1. tetragonal PtFeY2C (No. 123): DFT-r2SCAN EFG Vzz (Y) -16.0 ×10²¹ V/m², asymmetry parameter η of the Y EFG tensor 0.04, EFG Vzz (Fe) -13.0 ×10²¹ V/m², asymmetry parameter η of the Fe EFG tensor 0.00, EFG Vzz (C) -2.37 ×10²¹ V/m², asymmetry parameter η of the C EFG tensor 0.00
2. monoclinic Au7Ca3Ge4 (No. 12): DFT-r2SCAN D(EF) with spin-orbit interaction 0.33 per eV per atom
3. CaPt2SnSb (P21/m): DFT-r2SCAN per-atom electron population of the occupied Sb(5s) states 1.7, mean energy of the filled antimony 5s states measured from the Fermi level -10.25 eV, per-atom electron population of the occupied Sb(5p) states 3.7, mean energy of the filled antimony 5p states measured from the Fermi level -4.08 eV
4. tetragonal CuIrSc2 (No. 123): DFT-r2SCAN formation energy from the elements -0.71 eV atom⁻¹